First-principles data

PBEsol predicts that Ta12FeOsRu2 [Cm] has a near-Fermi-level density of states (DOS, window half-width ≈ 0.4 eV) of 0.632 states/eV per atom and an energy of mixing ΔE_mix (reference states: Ta6FeRu and Ta6OsRu, both in space group C2/m) of 0.855 meV/atom.

PBEsol gives the point defect Sb_Cu in SrCuO2 [Cmcm] (1-in-8 replacement) a near-Fermi-level density of states (DOS, window half-width ≈ 0.4 eV) of 0.225 states/eV per atom.

r2SCAN+rVV10 gives the point defect Ca_Mg in MgSc3Ni2 [P4/mmm] (dopant: Ca, 11.1%) a near-Fermi-level density of states (DOS, window half-width ≈ 0.4 eV) of 0.696 states/eV per atom.

BEEF-vdW predicts that CaLaFe2O6 [Pmn21] has a near-Fermi-level density of states (DOS, window half-width ≈ 0.4 eV) of 0.496 states/eV per atom, a spin polarisation in the vicinity of the Fermi level of -57.00 % and a maximum local spin moment of 2.888 Bohr magnetons.

HSE12s gives the point defect V_Ca (q = 0) in Ca2AuGa [P4/mmm] (32-atom supercell) a near-Fermi-level density of states (DOS, window half-width ≈ 0.4 eV) of 0.469 states/eV per atom.

r²SCAN predicts that the point defect V_Sc (q = 0) in Sc2HfIr9 [P4/mmm] (24-atom supercell) has a near-Fermi-level density of states (DOS, window half-width ≈ 0.4 eV) of 0.820 states/eV per atom.

r²SCAN gives the point defect C_i (q = 0) in LaScNi10 [Pmmm] (24-atom supercell) a near-Fermi-level density of states (DOS, window half-width ≈ 0.4 eV) of 0.866 states/eV per atom, a spin polarisation in the vicinity of the Fermi level of -40.38 %, a net μ_spin per cell of 5.727 Bohr magnetons and a maximum local spin moment of 0.520 Bohr magnetons.

PBEsol gives the point defect C_i (q = 0) in Sr2AgGe2 [C2/m] (30-atom supercell) a near-Fermi-level density of states (DOS, window half-width ≈ 0.4 eV) of 0.359 states/eV per atom.

LDA predicts that InAl5P3As3 [P3m1] has a near-Fermi-level density of states (DOS, window half-width ≈ 0.4 eV) of 0.249 states/eV per atom.

vdW-DF2 predicts that Y2ScTe2 [P4/mbm] has a near-Fermi-level density of states (DOS, window half-width ≈ 0.4 eV) of 1.110 states/eV per atom.

r²SCAN gives the point defect V_Ta (q = 0) (site 2 of 5) in ordered Ta1.25Nb0.75C [Cm] (36-atom supercell) a near-Fermi-level density of states (DOS, window half-width ≈ 0.4 eV) of 0.400 states/eV per atom.

r²SCAN gives CaCu4Sb2 [P42/mnm] a near-Fermi-level density of states (DOS, window half-width ≈ 0.4 eV) of 0.247 states/eV per atom.

r2SCAN+D3(BJ)-ATM predicts that the point defect Pd_Nb in delta′-NbN [P63/mmc] (1-in-18 replacement) has a near-Fermi-level density of states (DOS, window half-width ≈ 0.4 eV) of 0.211 states/eV per atom.

r²SCAN gives the point defect V_O (q = 0) (next to 2 Ti) in Sr4TaTi3O12 [Im-3m] (40-atom supercell) a near-Fermi-level density of states (DOS, window half-width ≈ 0.4 eV) of 0.250 states/eV per atom.

PBEsol predicts that Ca2IrZn6 [P-3m1] has a near-Fermi-level density of states (DOS, window half-width ≈ 0.4 eV) of 0.374 states/eV per atom.

r²SCAN predicts that Al2Fe25 [I4/mmm] (intermediate defect pair) has a near-Fermi-level density of states (DOS, window half-width ≈ 0.4 eV) of 0.692 states/eV per atom, a spin polarisation in the vicinity of the Fermi level of -57.56 %, a net μ_spin per cell of 66.75 Bohr magnetons and a maximum local spin moment of 2.893 Bohr magnetons.

MS-PBEl gives Zr5Co2Ga [I4/mcm] a near-Fermi-level density of states (DOS, window half-width ≈ 0.4 eV) of 1.121 states/eV per atom.

N12 gives the point defect Cu_i (q = 0) in MnIn2SnO6 [R-3] (30-atom supercell) (remark: not the ground state) a near-Fermi-level density of states (DOS, window half-width ≈ 0.4 eV) of 0.091 states/eV per atom, a spin polarisation in the vicinity of the Fermi level of -45.83 %, a net μ_spin per cell of 14.84 Bohr magnetons and a maximum local spin moment of 4.379 Bohr magnetons.

r2SCAN+SOC gives the point defect H_i (q = 0) in Sr3Ir4Sn4 [I-42m] (33-atom supercell) a near-Fermi-level density of states (DOS, window half-width ≈ 0.4 eV) of 0.422 states/eV per atom.

r²SCAN predicts that the point defect V_Cu (q = 0) (site 1 of 2) in YbCu2 [P63/mmc] (36-atom supercell) (remark: doubtful: the average over energy may be far from the value at the Fermi level itself, and can even change the other way) has a near-Fermi-level density of states (DOS, window half-width ≈ 0.4 eV) of 2.896 states/eV per atom.

HSE06 predicts that the point defect V_Ir (q = 0) (next to 1 Ir, 3 Mg and 8 Zn) in Mg2Ir3Zn6 [C2/m] (33-atom supercell) has a near-Fermi-level density of states (DOS, window half-width ≈ 0.4 eV) of 0.285 states/eV per atom.

HSE06 predicts that the point defect H_i (q = 0) in Ti2IrGe2 [P4/mnc] (40-atom supercell) has a near-Fermi-level density of states (DOS, window half-width ≈ 0.4 eV) of 0.478 states/eV per atom.

r2SCAN+rVV10 predicts that V5P3N [P63/mcm] has a near-Fermi-level density of states (DOS, window half-width ≈ 0.4 eV) of 0.777 states/eV per atom.

r²SCAN predicts that Y2NiGa [P4/mmm] has a near-Fermi-level density of states (DOS, window half-width ≈ 0.4 eV) of 0.585 states/eV per atom.